Compound; Space group; Case; Functional; Remark; Surface energy [J/m2]
Tl4MoO5; P213; (211) surface; r²SCAN; perhaps lowered by a distortion; 0.14